r²SCAN predicts that Sr3Pt3Ga8 [Immm] has a C_abs/V of a small sphere in water (400–700 nm) of 15 μm²/μm³ and a C_abs/V of a small sphere in water (700–1350 nm) of 4.7 μm²/μm³.
r2SCAN+rVV10 gives Ba2GeSbAs [P2_1/m] a heat of formation of -0.98 eV per atom.
r²SCAN predicts that IrCu2Al4 [Cmmm] has a density of states at the Fermi level of 0.23 per eV per atom.
HSE gives CaAu(SeO3)2 [C2/c] a maximum absolute site-projected moment within Au spheres of 0.51 μ_B and a maximum absolute site-projected moment within O spheres of 0.11 μ_B.
r²SCAN predicts that La3RhPt2In3 [P-62m] has a volume per atom of 23.8 A^3/atom.
r²SCAN gives Li7Cu2N3 [R-3m] an energy separation ΔE to the next valence band of 0.00 eV.
r²SCAN gives Mg2Ir3PdSi4 [P-4m2] an Ir–Si nearest-neighbor distance of 2.35 Å, a Pd–Si nearest-neighbor distance of 2.40 Å and a Mg–Ir nearest-neighbor distance of 2.99 Å.
r²SCAN predicts that Nb3RuIr2 [Cmmm] has a density of states at the Fermi level of 0.85 per eV per atom.
r²SCAN gives ordered CuTe0.5S0.5 [P-4m2] a N(E_F) with SOC of 0.57 per eV per atom.
r2SCAN+rVV10 gives Li2HgBr4 [I-4] an energy separation ΔE to the next valence band of 0.00 eV.
r2SCAN+rVV10 shifted to the HSE06 gap predicts that Zn2PuBr8 [C2/m] has a calculated offset of the absorption onset above the band gap of 0.06 eV, a lowest photon energy with direct absorption coefficient α_dir ≥ 10 μm⁻¹ of 1.42 eV, a direct optical absorption coefficient α at λ = 589 nm of 1.5 per μm and a photovoltaic efficiency limit of a 0.5 μm film from direct optical transitions of 29.3 %.
r²SCAN gives Ce3ThU2N6 [C2/m] a N(E_F) with SOC of 0.73 per eV per atom.
r2SCAN + spin-orbit coupling predicts that Hf2FeAl3 [P6_3/mmc] has a MAE per unit volume of -4.11 MJ/m³ and a magnetic anisotropy ΔE of -2.5 meV per magnetic atom.
r2SCAN+U gives Mn2PtO6 [P321] a Mn 3d orbital occupancy per atom of 4.8, a manganese 3d band centre (filled states only, valence band top at zero) of -4.67 eV, a Pt 5d orbital occupancy per atom of 7.5, a platinum 5d band centre (filled states only, valence band top at zero) of -4.27 eV, an O 2p orbital occupancy per atom of 4.9 and an oxygen 2p band centre (filled states only, valence band top at zero) of -3.93 eV.
r²SCAN predicts that LaRhAs [P63/mmc] has a heat of formation of -1.26 eV per atom.
r2SCAN + spin-orbit coupling gives Ba2SnTe2Se2 [P2_1/m] a r2SCAN-calculated gap including spin-orbit effects of 0.96 eV.